Compound; System; Theory; Remark; Result
a-In–Ga–Zn–O with cation ratio In:Ga:Zn = 1:1:2; "Zn atom (bonded to 4 O; 2.60 Å from the defect) at interstitial H (charge +1; as a hydroxyl; nearest metals Zn at 2.3 Å, Zn at 2.6 Å, Zn at 2.6 Å, In at 2.7 Å and In at 2.8 Å)"; LAK on r2SCAN geometries; "such values missed their lab check; a learned potential made the glass"; QCC C_Q for Zn-67 -25.2 MHz
amorphous InGaZnO₄ with a low mass density of 4.75 g cm⁻³; "In atom (bonded to 5 O; 3.48 Å from the defect) at an O vacancy holding two H (charge 0; as two H on metals; the missing O was bonded to 1 In and 3 Zn; nearest metals Zn at 1.9 Å, In at 2.0 Å, Zn at 2.1 Å, Zn at 2.9 Å and Zn at 3.1 Å)"; r²SCAN; "not checked against measurements; a learned potential made the glass; with the core hole its sign may differ"; "In 1s binding energy shift in the initial-state approximation, relative to the In mean in the pristine film 0.15 eV; ΔEB(In 1s, initial state) with respect to the same site in the defect-free cell -0.02 eV"
transition state of the gas-phase abstraction CuI + H → Cu + HI; doublet-state reaction; ωB97X-D3(BJ); -; "abs(ν_imag) 52 cm^-1; r(Cu–H) for the extra bond linking the two reactants 1.76 Å; Mayer bond order of the additional Cu–H bond between the two reactants 0.27; Σq_Hirshfeld (atoms of reactant 1) 0.02 e; spin density summed over the first reactant's atoms 0.96"
clean (0001) surface of ruthenium; "reaction Hf(NEtMe)4 → C12H31HfN4* + H* (by C-H scission; Hf(NEtMe)4 = tetrakis(ethylmethylamido)hafnium) at a full inhibitor layer of ethanol (bound by EtOH → C2H5O* + ½ H2; 5.7 per nm²), slab cell with a surface area of 1.57 nm²"; r2SCAN+rVV10; "an unconfirmed saddle; the inhibitors move aside, over an unknown barrier"; "transition-state Bader charge of the reacting Ru atom 0.03 e; transition-state Bader charge of the reacting C atom 0.62 e; transition-state Bader charge of the reacting H atom -0.21 e"
B on W's site in amorphous W2N; mean over sites; r²SCAN; a learned potential made the glass; "Bader charge of B -0.60 e; Bader volume of B 10.1 Å3; m_B 0.0 μ_B; dNN of B 2.10 Å"
anatase TiO2 with 2 Ga for Ti and 1 O vacancy in 12 formula units; lowest arrangement found, stress-free, space group C2/m, the ideal anatase cell's axes a ≤ b; PBEsol on r2SCAN+rVV10 geometries; not checked against measurements; "site-averaged aa component of the Ti Born effective charge tensor 6.08 e; ⟨Z*bb⟩ of Ti 5.80 e; average c-axis Born charge of titanium 5.51 e; site-averaged aa component of the Ga Born effective charge tensor 4.02 e; ⟨Z*bb⟩ of Ga 2.83 e; average c-axis Born charge of gallium 3.71 e"
dissociation of adsorbed CHCC into adsorbed CCC and H on the Ni/Si-terminated NiSi(111) surface; -; optB88-vdW//rev-vdW-DF2; not checked against measurements; ΔrE for separately adsorbed species 0.62 eV
*(CH₃)₂NNH₂ → *CH₃N(CH₂)NH₂ + *H over Cu(111); -; RPBE//rev-vdW-DF2; the reactant is unbound in this method, so this means little; barrier height from the adsorbed reactant to the transition state 1.17 eV